DFT results

r2SCAN+rVV10 gives polar orthorhombic (Pca21) Hf0.5Zr0.5O2 ((111) film at +3% biaxial strain, one quasi-random Hf16Zr16O64 cell, single domain, axis 1 the long one and 3 along the polarization as counted from fluorite) (remark: not checked against measurements) a piezoelectric constant d33,f of a clamped film (along its normal) of -0.36 pm/V.
ωB97M-V//r2SCAN+rVV10 gives Si₂H₆ on Ge(100)-(2×1) with each dimer atom capped by a single Cl (coverage 0.78 per nm², reacted: split into SiH3Cl (with Cl from the surface, unbound) and SiH3 (on Ge), 1 Si-Si bond opened) (remark: not checked against measurements; other products may be lower) a reactive adsorption energy from the gas (negative if exothermic) of -1.17 eV.
PBE0-D3(BJ)//ωB97X-D3(BJ) predicts that cleavage of the Ir(PF₃)₂–Cl bond in gas-phase IrCl(PF₃)₂ (remark: not checked against measurements) has a bond dissociation energy at 0 K of 4.45 eV.
transition-state theory on rev-vdW-DF2//r2SCAN+rVV10 gives MoOCl4 adsorbed on a full inhibitor layer of (dimethylamino)trimethylsilane (bound by SiMe3(NMe2) + H* → SiC3H9* + C2H7N; 2.8 per nm²), less one molecule per cell, on amorphous SiO₂ with 4.1 OH per 100 Å² of surface (1.45 nm² slab cell, gas phase at 10 Pa) (remark: not checked against measurements; one patch of a glass that a learned potential made; the slab has a lower form; with estimated vibrations) a log10 of the equilibrium fractional coverage by the intact molecule, ignoring reactions (400 °C) of -9.5.
r2SCAN+rVV10 + transition-state theory with a kT/h prefactor gives normal Si-O bond near the interface of a-SiO₂ on a-InGaZnO₄ (0.4 Å into the amorphous InGaZnO4 from interface 1, total charge 0, reaction: among the atoms of Si-O + a free H atom, a step that breaks In-O, In-O and Zn-O and forms In-O, Zn-O, Zn-O and O-H) (remark: one path at one site in one model; a more direct path may be much lower; not checked against measurements) a log10 of the zero-point-corrected forward rate per second (at 125 °C) of 10.1 and a log10 of the zero-point-corrected forward rate per second (at 400 °C) of 11.5.
r2SCAN predicts that W on Sn's site in rutile SnO2 (P42/mnm) (net spin 0 μB at charge +2 and 1 μB at charge +1) (remark: this method missed its lab check) has a transition level above valence band (+2/+1) of 1.31 eV and a transition level below conduction band (+2/+1) of 0.47 eV.
RPBE ΔSCF on r2SCAN+rVV10 geometries gives a C atom (bonded to 2 F, and to 2 Ir of the surface) of intact adsorbed CF2 on bare Ir(111) (coverage 0.98 per nm²) (remark: not checked against measurements) a core-level C 1s binding-energy shift (relative to C bonded to 2 F in gaseous CF2, after adding the adsorbate-free surface's work function) of -5.42 eV.
r2SCAN-D4//ωB97X-D3(BJ) gives the gas-phase ion-pair formation e⁻ + Ta(NtBu)(NEt2)3 → Ta(NtBu)(NEt2)2⁻ + NEt2⁺ (rearranged) + e⁻ (remark: not checked against measurements) a thermochemical threshold energy at 0 K of 8.57 eV.
BEEF-vdW on rescaled rev-vdW-DF2 geometries gives Sn incorporated at one Si lattice site in the surface plane of CoSi(100) with mixed Co–Si termination (remark: the same calculation in rev-vdW-DF2 missed its lab check on pure metals; the clean slab may be magnetic) a substitution energy (Sn taken from solid α-Sn, Si returned to solid Si) of 0.26 eV.
PBE0-D3(BJ)//ωB97X-D3(BJ) predicts that the gas-phase dissociative electron attachment e⁻ + C6F5 → C6F4⁻ (SMILES Fc1c#cc(F)c(F)c1F) + F (parent molecule: pentafluorophenyl radical) (remark: not checked against measurements) has a thermochemical threshold energy at 0 K of 1.85 eV.
PBEsol on r2SCAN geometries predicts that the coherent twin boundary with (111) as the twin plane in zinc telluride (F4̄3m, No. 216) (rotation twin, with 10×10²⁰ conduction electrons per cubic centimetre) (remark: not checked against measurements) has a fault energy of 9.9 mJ/m².
HSE06 gives an O vacancy holding one H in amorphous In-Ga-Zn oxide (In:Ga:Zn = 1:2:1) (mean over 4 sites with 1 In + 1 Ga + 1 Zn around the site) (remark: a learned potential made the glass; not checked against measurements; leaves out levels buried in the valence band; some of its traps are shallow in r2SCAN, and may ionise in a larger cell) a filled Kohn-Sham defect level relative to the conduction band minimum (charge -1) of -0.96 eV.